Calculated properties

## HF(ads) on CoSi₂(110) with Co/Si termination
rev-vdW-DF2 results
d_F–H of the adsorbed species: 0.95 angstrom

## GaAs(110) with OH and H coadsorbed one per site on all first-layer Ga and As atoms respectively, band of the bend of OH bonded to Ga (the higher in wavenumber of 2 such; 2 modes per cell) at the reacting site after the step O-H* + MoO2Cl2 → O-MoO2Cl* + HCl, 1.4 nm² cell
DFT (PBEsol) results
remark: the product may have lower forms
intensity-weighted centroid of the harmonic frequencies: 994 cm⁻¹

## In-Ga-Zn oxide (amorphous, 1:3:2 metal atomic ratio), Zn atom (bonded to 4 O; 3.84 Å from the defect) at an O vacancy holding two H (charge +2; as one H on metal and a hydroxyl; the missing O was bonded to 2 Ga and 2 Zn; nearest metals Zn at 1.5 Å, Ga at 1.9 Å, Zn at 2.2 Å, Ga at 2.3 Å and Ga at 3.3 Å)
DFT (r2SCAN) results
remark: such values missed their lab check; a learned potential made the glass; the sign means little, as η is near 1
⁶⁷Zn C_Q: 29.8 MHz
quadrupolar asymmetry parameter ηQ: 0.99

## polar orthorhombic (Pca21) Hf0.5Zr0.5O2, (101) film at 0% biaxial strain, one quasi-random Hf16Zr16O64 cell, lowest unconstrained path found for polarization reversal in 32 formula units
DFT (LDA) results
remark: not checked against measurements
ferroelectric switching barrier: 56.3 meV per formula unit

## single Al adatom on a WS₂ monolayer
r²SCAN+rVV10 results
remark: this method missed its lab check on metal adatoms
adsorption energy relative to the free atom (negative = bound): -1.095 eV

## gas-phase V(N(CH₃)₂)4 + OH -> V(CH₃NCH₂)(N(CH₃)₂)3 + H₂O
collision theory for hard spheres 5 Å across results
remark: not checked against measurements; no saddle was found, and the real rate may be far lower
log10 rate constant (upper bound, cm3 molecule-1 s-1, 100 °C, high-P limit): -9.3
log10 rate constant (upper bound, cm3 molecule-1 s-1, 200 °C, high-P limit): -9.2
log10 rate constant (upper bound, cm3 molecule-1 s-1, 300 °C, high-P limit): -9.2
log10 rate constant (upper bound, cm3 molecule-1 s-1, 400 °C, high-P limit): -9.1

## monoclinic gallium sesquioxide, Li(Ga)-Hf(Ga), charge 0, spin 1/2, on the Ga site with 6 O at a mean 2.00 Å and the Ga site with 6 O at a mean 2.00 Å, about C1 symmetry, nucleus: Hf with 6 O at 1.93 to 2.23 Å, part of the defect, 4.73 Å from the atom with the most spin
DD-PBE0 on HSE06 geometries results
net unpaired spin inside the atomic Voronoi polyhedron: 0.000 electrons

## bare GaN(10-10), ordered monolayer of the thiol C6H6S (R-SH → RS* + H*, R = phenyl, H* on a surface anion), 3.04 molecules per nm², 1 per cell
optB88-vdW on rev-vdW-DF2 geometries results
remark: not checked against measurements
per-molecule reaction energy ΔEr (from the uncoated surface and gaseous reactant, ΔEr < 0 favorable): -3.20 eV

## N on Si's site near the interface of SiO2 on Si0.75Ge0.25(001) strained to Si, 3.8 Å into the Si0.75Ge0.25 from interface 1
TASK results
remark: one site in one model; the same calculation in HSE06 missed its lab check
energy of the 0/-1 transition level relative to the valence-band edge of Si₀.₇₅Ge₀.₂₅: 0.26 eV

## adsorbate-free bixbyite-structure In₂O₃(111), band of the Mo-Cl stretch of Cl bonded to Mo (one mode per cell) at the reacting site after the step MoO2Cl2 → MoO2Cl* + Cl*, 1.8 nm² cell
DFT (PBEsol) results
remark: such values missed their lab check in r2SCAN+rVV10; other bonds also changed, which the equation doesn't show; the product may have lower forms
vibrational frequency in the harmonic approximation: 450 cm⁻¹

## gaseous NMe2Pr, name: N,N-dimethylpropylamine
binary-encounter-Bethe (BEB) theory on G0W0 levels//ωB97X-D3(BJ) results
remark: not checked against measurements
total electron impact ionisation cross-section at 10 eV: 0.229 Å²
total electron impact ionisation cross-section at 12 eV: 0.551 Å²
total electron impact ionisation cross-section at 15 eV: 2.11 Å²
total electron impact ionisation cross-section at 20 eV: 5.99 Å²
total electron impact ionisation cross-section at 30 eV: 11.8 Å²
total electron impact ionisation cross-section at 50 eV: 16.5 Å²

## In-Ga-Zn oxide (amorphous, 3:2:1 metal atomic ratio), Ga atom (neighbours O at 1.79, 1.83 and 1.90 Å; H at 1.68 Å; nearest metal Ga at 2.89 Å; 1.68 Å from the defect) at an O vacancy holding one H (charge +1; as H on metal; the missing O was bonded to 2 In and 2 Ga; nearest metals Ga at 1.8 Å, Ga at 2.1 Å, In at 2.5 Å, In at 2.6 Å and In at 3.6 Å)
r²SCAN ΔSCF results
remark: not checked against measurements; a learned potential made the glass; without the cell's charged background, about 0.2 eV higher per unit of positive charge
Ga 2p core-level binding energy shift relative to the Ga average in the defect-free film: 0.43 eV

## hexagonal La₂O₃(0001) with 3.3 HCl nm⁻² adsorbed on the initially clean surface, 1.20 nm² cell
r²SCAN+rVV10 results
remark: a rebuilt layer, which a real surface needn't reach
mean Bader charge before modification of surface O bonded to 1 H of the added atoms: -1.39 e
mean atoms-in-molecules (AIM) Bader charge after the modification for surface O having 1 added H in its coordination shell: -1.33 e
initial mean bond distance to back-bonded La neighbours, intact bonds, for surface O that takes up 1 added H: 2.481 angstrom
mean O–La back-bond length after modification, intact back bonds of surface O bonded to 1 added H: 2.606 angstrom

## otherwise bare β2(2×4)-reconstructed InAs(001) surface, reaction AsH3(g) + CH3* → AsH2* + CH4(g) (exchange with a surface group; the molecule's H atom bonds to the surface group's C atom, and the rest of the molecule stays on the surface) at a surface In atom at the trench's edge, a neighbouring As bears H, 2.96 nm² cell
transition-state theory on r²SCAN+rVV10 results
remark: not checked against measurements
log10 of the reaction rate per free site in s⁻¹ from the gas at 1 Torr and 400 °C: -1.5
log10 of the reaction rate per free site in s⁻¹ from the gas at 1 Torr and 550 °C: -0.9
log10 of the reaction rate per free site in s⁻¹ from the gas at 1 Torr and 700 °C: -0.4
log10[k(400 °C)/s⁻¹], starting from the adsorbed state: 4.7
log10[k(550 °C)/s⁻¹], starting from the adsorbed state: 6.0
log10[k(700 °C)/s⁻¹], starting from the adsorbed state: 7.0

## single Au atom adsorbed at the B step edge (triangular microfacet) of Ru(0001)
transition-state theory on RPBE with PBEsol's prefactor results
remark: the same calculation in r2SCAN+rVV10 missed its lab check on barriers
step-down hop rate per path at 25 °C: 6.5e+06 s⁻¹
step-down hop rate per path at 100 °C: 7.1e+07 s⁻¹
step-down hop rate per path at 250 °C: 1.1e+09 s⁻¹
step-down hop rate per path at 400 °C: 5e+09 s⁻¹

## Hf(NH)Cl* dissociation into HfCl* and NH* on the Hf/N-terminated HfN(100) surface
rev-vdW-DF2 results
remark: this method puts whole depositions too far uphill
ΔE_rxn (species adsorbed separately): 2.43 eV

## BPSG with an atomic ratio B:P:Si = 3:2:14 (modeled as Si₂₈B₆P₄O₇₅), reaction P=O + HCl → P(Cl)-OH of one molecule with one P=O bond, at one 1.45 Å bond picked as typical, with the attacked P bonded to O at 1.45, O at 1.56, O at 1.56 and O at 1.58 Å, and the double bond's O to 1 P, at the transition state
r²SCAN+rVV10 results
remark: the glass is a bond-switching model
Bader atomic charge Q of the attacked phosphorus centre: 3.61 e
AIM charge on the O of the double bond: -1.42 e
q_Bader(Cl of the molecule): -0.60 e
Bader charge on the transferred H atom: 0.69 e

## 4H-SiC (P63mc), Ru on Si's site, 4H polytype, charge +1, spin 1/2, on the hexagonal site of Si, about C1 symmetry, nucleus: Si with 4 C at 1.87 to 1.90 Å, 3.11 Å from the atom with the most spin
DD-PBE0 on HSE06 geometries results
remark: sensitive to the k-mesh; rough, as it's sensitive to the k-mesh; the isotropic part lacks core polarization
isotropic HFCC of ²⁹Si: -16.6 MHz
axial spin-dipolar term b of the ²⁹Si A-tensor (A∥ = a_iso + 2b): -2.54 MHz

## aqueous conversion of [Ti(C2H4NO2)(OH)(H2O)3]²⁺ (distorted octahedral, singlet, ligand bound by 1 O on N and 1 carbonyl O, protonated at amide N) to [Ti(C2H4NO2)(OH)(H2O)4]²⁺ (pentagonal bipyramidal, singlet, ligand bound by 1 O on N and 1 carbonyl O, protonated at amide N), balanced by liquid water; ligand, in any protonation state: acetohydroxamate
r²SCAN-D4/SMD//B3LYP-D4 with no outer waters results
remark: not checked against measurements
standard ΔG at 25 °C: 4.3 kJ mol⁻¹

## germanium-I, Liᵢ center, at the measured lattice, charge +1, Td symmetry, local vibrational mode: the only one, 3-fold degenerate
hybrid DFT (HSE06) results
harmonic mode frequency ω (64-site supercell, Brillouin zone sampled at one point): 381 cm⁻¹

## bare MgO(100), ordered monolayer of the thiol C8H18S (R-SH → RS* + H*, R = octyl, H* on a surface anion), 4.55 molecules per nm², 2 per cell
rev-vdW-DF2 results
remark: not checked against measurements; protons moved, so the layer isn't quite the equation's product
per-molecule reaction energy ΔEr (from the uncoated surface and gaseous reactant, ΔEr < 0 favorable): -1.17 eV
energy change per unit area on reaction of the gas with the uncoated surface (negative if energy is released): -5.3 eV/nm²

## Ag (Fm-3m), Al migration by the vacancy mechanism, on Ag's site, paired with a vacancy of Ag
optB86b-vdW on r²SCAN geometries results
remark: not checked against measurements
migration barrier in all three dimensions: 0.50 eV
highest saddle-point energy for solute jumps, relative to the most stable solute–vacancy pair: 0.46 eV
impurity–vacancy binding energy (positive if attractive): 0.00 eV

## GaMe3 adsorbed on AlN(0001), with three F for every four top Al atoms, coverage 1.00 per nm², intact
rev-vdW-DF2//r²SCAN+rVV10 results
remark: not checked against measurements; the slab has an unscreened polarization field; at best metastable, as a reacted form is lower in r2SCAN+rVV10; a bond of the surface opens
binding energy to the surface (negative if bound): -1.83 eV

## 6-atom Mg cluster on clean Si(100), p(2×2) asymmetric-dimer reconstruction, lowest form found, unreacted with the surface
r²SCAN+rVV10 results
remark: this method missed its lab check
formation energy per atom relative to the bulk metal: -0.35 eV
energy released per atom on forming the adsorbed cluster from free gas-phase atoms (positive if exothermic): 2.16 eV
reaction energy for dissociation into adsorbed fragments of 4 and 2 atoms: 0.01 eV
reaction energy for dissociation into adsorbed fragments of 3 and 3 atoms: 0.62 eV